Calculated properties

Q: What does DFT (r2SCAN) give for the Sc$_4$SiTe$_3$(011) surface (P2/c)?
A: The workfunction is 3.39 eV.

Q: What does r2SCAN, from the optical spectrum give for YSi$_2$ (Cmmm)?
A: The ħω_p (Drude) is 3.45 eV.

Q: What does r2SCAN+U give for BaMn2O4 (Pbcm)?
A: The volume is 13.3 A^3/atom.

Task: estimate the DFT (r2SCAN) result for L12 Ni$_3$Cu.
Answer: volume 10.7 A^3/atom